With hybrid DFT (HSE06), we obtain for AgBiOSe (P4/nmm, No. 129) (+3% biaxial (110) strain at constant perpendicular cell length) (remark: without LO-TO splitting) a highest zone-center phonon of 400 cm-1.
With DFT (r2SCAN), we obtain for La2Ru2GeSi (P4mm, No. 99) a lattice constant a of 4.290 Å, a lattice constant c of 7.138 Å, a density of 7.341 g/cm³ and a mean distance to the nearest neighbour of 2.662 Å.
With MACE-MPA-0 (machine-learned potential), we obtain for InFeB2O6 (R-3, No. 148) (remark: not the ground state; without LO-TO splitting) a highest zone-center phonon of 1134 cm-1.
Calculations on HfTa4Mo (P-1, No. 2) with DFT (PBEsol) yield a volume of 17.8 Å³/atom.
Calculations on InGaAl4N3P3 (Cm, No. 8) with DFT (r2SCAN) yield a volume of 15.8 Å³/atom.
Calculations on MgZnSe2 (I-42d, No. 122) with DFT (PBEsol) yield a long-wavelength refractive index (mean over directions) of 2.421.
Calculations on InGa3As2Sb2 (Amm2) with DFT (r2SCAN) yield a volume of 27.3 Å³/atom.
With HISS, we obtain for IrIn6 (P4/mmm, No. 123) a volume of 23.7 Å³/atom.
Calculations on In3PAsSb (C222, No. 21) with PET-OMat-S (machine-learned potential) (remark: without LO-TO splitting) yield a highest zone-center phonon of 276 cm-1.
Calculations on BAlAs2 (Pmm2, No. 25) with DFT (PBEsol) yield a volume of 17.8 Å³/atom.
Calculations on fluorite-type SrCl2 (Fm-3m) (-1.6% uniaxial strain along [110]) with r²SCAN+D3(BJ) yield a lowest optical phonon at the zone centre (negative if imaginary) of 141.0 cm⁻¹.
Calculations on K6H4IBr (C2/m) with optB88-vdW (remark: doubtful) yield a hole mass (harmonic mean over directions) of 1.512 m_e.
Calculations on BaCd2Sb2 (Fmmm) with DFT (r2SCAN) yield a density of states within about 0.4 eV of the Fermi level of 0.066 states/eV per atom and a highest zone-centre vibration of the computed cell of 146.3 cm⁻¹.
Calculations on Nb (R-3m) with DFT (r2SCAN) yield a resistivity times mean free path, ρλ (in the basal plane) of 4.032 10⁻¹⁶ Ω m² and a resistivity times mean free path, ρλ (along c) of 3.786 10⁻¹⁶ Ω m².
Calculations on BaY4Ca (P4/mmm, No. 123) with HSEsol yield a computed band gap of 0.00 eV.
With LDA+U, we obtain for MnZnS2 (P-4m2, No. 115) a magnetic moment of 0.00 μB/atom.